Simulation summary

α-quartz silicon dioxide, arsenic–hydrogen complex (As$_\text{Si}$–H$_\text{i}$), net spin moment: 1 μB for charge +1, 0 μB for charge 0, metastable defect configuration for charge +1 by DD-r²SCAN (remark: it has rearranged away from the named sites; one charge is never the lowest (negative U)) -> charge-state transition level (1+/0) referenced to the VBM 3.24 eV, charge-state transition level (1+/0) under the CBM 7.34 eV
diamond cubic silicon in Fd$\bar{3}$m, No. 227, chlorine on a lattice site, M$_{tot}$ = 0 μ_B at q = +1, M$_{tot}$ = 1 μ_B at q = 0 by HISS (remark: the spin is unsure; may be a broken-symmetry spin state; this method missed its lab check) -> charge-state transition level (1+/0) referenced to the VBM 0.92 eV, charge-state transition level (1+/0) under the CBM 0.50 eV
alpha-gallium(III) oxide, palladium atom occupying a gallium lattice site by r²SCAN with HSE06 band edges (remark: less sure for a partly filled d or f shell; the host's gap may be too narrow) -> charge-state transition level (1+/0) referenced to the VBM 2.97 eV, charge-state transition level (1+/0) under the CBM 1.67 eV, charge-state transition level (0/1−) referenced to the VBM 3.47 eV, charge-state transition level (0/1−) under the CBM 1.17 eV
hexagonal lanthana, missing oxygen atom, lowest-energy configuration for each charge state by HSE06 (remark: its two charges lie on unlike sites or axes; not checked against measurements) -> charge-state transition level (2+/1+) referenced to the VBM 3.68 eV, linear pressure coefficient of ε(+2/+1) − E$_{VBM}$ 6 meV/GPa, pressure coefficient of E$_{C}$ − ε(+2/+1) -1 meV/GPa
I_Se point defect in suspended monolayer 2H-WSe$_{2}$ by rev-vdW-DF2 (remark: such values missed their lab check) -> charge-state transition level (1+/0) referenced to the VBM 0.99 eV, charge-state transition level (1+/0) under the CBM 0.60 eV, charge-state transition energy E(+1/0) on the absolute vacuum scale -4.32 eV, charge-state transition level (0/1−) referenced to the VBM 1.76 eV, charge-state transition level (0/1−) under the CBM -0.16 eV, charge-state transition energy E(0/-1) on the absolute vacuum scale -3.56 eV
4H-silicon carbide, carbon–oxygen complex (C$_\text{i}$–O$_\text{i}$), lowest-energy configuration for each charge state by HSE06 (remark: not checked against measurements) -> charge-state transition level (2+/1+) referenced to the VBM 1.12 eV, linear pressure coefficient of ε(+2/+1) − E$_{VBM}$ 3 meV/GPa, pressure coefficient of E$_{C}$ − ε(+2/+1) -1 meV/GPa
alpha-silicon nitride, antimony atom occupying a silicon lattice site, substitutional on Wyckoff letter c (multiplicity 6), nitrogen coordination number 4, mean neighbour distance 1.74 Å by HSE06 (remark: a charge may not be stable; the host's gap may be too narrow; this method missed its lab check) -> charge-state transition level (1−/2−) referenced to the VBM 5.43 eV, charge-state transition level (1−/2−) under the CBM 0.71 eV
tetragonal magnesium fluoride, carbon at an interstitial site by HSE06 (remark: a lower state may be missing; the guest may have taken a host atom's site; the host's gap may be too narrow; this method missed its lab check) -> charge-state transition level (1−/3−) referenced to the VBM 8.94 eV, charge-state transition level (1−/3−) under the CBM 0.53 eV
tetragonal zirconium dioxide, palladium atom occupying a zirconium lattice site by DD-RSH-CAM (remark: less sure for a partly filled d or f shell) -> charge-state transition level (2+/0) referenced to the VBM 2.41 eV, charge-state transition level (2+/0) under the CBM 4.26 eV, charge-state transition level (2−/3−) referenced to the VBM 4.25 eV, charge-state transition level (2−/3−) under the CBM 2.42 eV, charge-state transition level (3−/4−) referenced to the VBM 5.20 eV, charge-state transition level (3−/4−) under the CBM 1.46 eV
Cu atom dissolved interstitially in amorphous Ga$_{2}$O$_{3}$, averaged over the lowest-energy site in each cell by r2SCAN (remark: not checked against measurements; a learned potential made the glass) -> charge-state transition level (2+/1+) referenced to the VBM 1.76 eV
MoSi$_{2}$N$_{4}$ (monolayer, freestanding) with Si in place of one inner N atom by r²SCAN+rVV10+SOC (remark: the same atoms are lower as another defect; such values missed their lab check) -> charge-state transition level (0/1−) referenced to the VBM 0.47 eV, charge-state transition level (0/1−) under the CBM 1.43 eV, charge-state transition energy E(0/-1) on the absolute vacuum scale -5.01 eV
monoclinic HfO2 in P21/c, Ni on Hf's site, net spin 2 μB at charge -2 and 1 μB at charge -3 by r2SCAN (remark: this method missed its lab check) -> charge-state transition level (2−/3−) referenced to the VBM 4.48 eV, charge-state transition level (2−/3−) under the CBM 0.11 eV
cubic Y2O3 in Ia-3, interstitial Ti by r²SCAN with HSE06 band edges (remark: a lower state may be missing; less sure for a partly filled d or f shell; an unsure finite-size correction; the host's gap may be too narrow) -> charge-state transition level (4+/3+) referenced to the VBM 2.57 eV, charge-state transition level (4+/3+) under the CBM 3.08 eV, charge-state transition level (3+/2+) referenced to the VBM 2.94 eV, charge-state transition level (3+/2+) under the CBM 2.71 eV
copper atom replacing indium in a free-standing InSe monolayer by dielectric-dependent range-separated hybrid r²SCAN (remark: such values missed their lab check) -> charge-state transition level (1−/2−) referenced to the VBM 2.92 eV, charge-state transition level (1−/2−) under the CBM 0.26 eV, charge-state transition energy E(-1/-2) on the absolute vacuum scale -4.03 eV
Hf interstitial inside the layer of free-standing monolayer 1T-HfSe$_{2}$ by HSE06 (remark: such values missed their lab check) -> charge-state transition level (2+/1+) referenced to the VBM 0.84 eV, charge-state transition level (2+/1+) under the CBM 0.52 eV, charge-state transition energy E(+2/+1) on the absolute vacuum scale -5.30 eV
wurtzite AlN in P63mc, Cl on N's site, in its lowest form at each charge by DD-r²SCAN (remark: not checked against measurements) -> charge-state transition level (1+/0) referenced to the VBM 5.85 eV, linear pressure coefficient of ε(+1/0) − E$_{VBM}$ -7 meV/GPa, pressure coefficient of E$_{C}$ − ε(+1/0) 51 meV/GPa
HZO in Pc, No. 7, gallium atom occupying a hafnium lattice site, net spin moment: 2 μB for charge +1, 1 μB for charge 0, metastable defect configuration for charge +1 by r2SCAN (remark: the same atoms are lower as another defect; one charge would lose its carrier to a band; the host itself traps this carrier about as well; this method missed its lab check) -> charge-state transition level (1+/0) referenced to the VBM -0.11 eV, charge-state transition level (1+/0) under the CBM 4.57 eV
V_S in free-standing monolayer 2H-MoS$_{2}$ by r²SCAN+rVV10+SOC (remark: such values missed their lab check) -> charge-state transition level (0/1−) referenced to the VBM 1.53 eV, charge-state transition level (0/1−) under the CBM 0.20 eV, charge-state transition energy E(0/-1) on the absolute vacuum scale -4.60 eV
Ni adatom on free-standing monolayer GaS by r²SCAN+rVV10+SOC (remark: the same atoms are lower as another defect; such values missed their lab check) -> charge-state transition level (0/1−) referenced to the VBM 2.87 eV, charge-state transition level (0/1−) under the CBM -0.07 eV, charge-state transition energy E(0/-1) on the absolute vacuum scale -3.62 eV
diamond-cubic germanium in Fd$\bar{3}$m, No. 227, monovacancy, M$_{tot}$ = 2 μ_B at q = -2, M$_{tot}$ = 1 μ_B at q = -3 by r2SCAN (remark: the spin is unsure; one charge would lose its carrier to a band; depends on the cell's size; this method missed its lab check) -> charge-state transition level (2−/3−) referenced to the VBM 0.48 eV, charge-state transition level (2−/3−) under the CBM -0.03 eV
Au adsorbed on free-standing single-layer 2H-WS$_{2}$ by HSE06 (remark: a charge is only barely stable; such values missed their lab check) -> charge-state transition level (0/1−) referenced to the VBM 2.29 eV, charge-state transition level (0/1−) under the CBM 0.07 eV, charge-state transition energy E(0/-1) on the absolute vacuum scale -3.82 eV
single S atom adsorbed on free-standing puckered SnS monolayer by r²SCAN+rVV10 (remark: such values missed their lab check) -> charge-state transition level (0/2−) referenced to the VBM 1.52 eV, charge-state transition level (0/2−) under the CBM 0.35 eV, charge-state transition energy E(0/-2) on the absolute vacuum scale -3.43 eV
cristobalite-like germanium diselenide in I$\bar{4}$2d, No. 122, arsenic atom occupying a germanium lattice site by DD-RSH-CAM (remark: a charge may not be stable; this method missed its lab check) -> charge-state transition level (1+/0) referenced to the VBM 1.45 eV, charge-state transition level (1+/0) under the CBM 1.43 eV, charge-state transition level (0/1−) referenced to the VBM 1.48 eV, charge-state transition level (0/1−) under the CBM 1.39 eV
zinc-blende gallium(III) arsenide in F$\bar{4}$3m, No. 216, chlorine atom occupying an arsenic lattice site by G₀W₀@r²SCAN + r²SCAN relaxation energies (remark: spin-orbit coupling matters here, and is left out; not converged with the cell's size; not checked against measurements) -> charge-state transition level (2+/0) referenced to the VBM 1.07 eV